| Crystal | Case | Theory | Remark | Energy to press the molecule through the layer, relative to the gas [eV] |
|---|---|---|---|---|
| Ti(CH3)Cl3 on the Si-terminated TiSi2(111) slab (Strukturbericht C54, initial H adatom density 17.6 per nm²) | 1.36 nm² surface supercell | r²SCAN+rVV10//rev-vdW-DF2 | the layer has a lower arrangement that the search missed; the search may have missed a lower arrangement of the layer; may include a further rebuilding of the surface; a rough estimate, and no saddle; the path's top lies elsewhere | 0.11 |